Computed values

r²SCAN predicts that hexagonal CoNi3 [P6_3/mmc] has a calculated band gap Eg of 0.00 eV.

r²SCAN+rVV10 predicts that rhombohedral CsPaSb2 [R-3m] has a minimum protactinium–antimony bond distance d_min of 3.06 Å and a minimum cesium–antimony bond distance d_min of 3.85 Å.

r²SCAN gives monoclinic VCoRh [Cm] a ρλ figure of merit along the worst transport axis of 16.9 ×10⁻¹⁶ Ω m² and a transport spin polarization Pt of -22 %.

r²SCAN gives tetragonal Ta2RuB2 [P4/mbm] an EFG Vzz (Ta) of 8.24 ×10²¹ V/m², a Ta quadrupolar asymmetry parameter ηQ of 0.11, a magnitude of the Ta quadrupole coupling constant of 631 MHz, a highest ν_NQR(Ta) of 135 MHz, an EFG Vzz (Ru) of -1.88 ×10²¹ V/m² and a Ru quadrupolar asymmetry parameter ηQ of 0.00.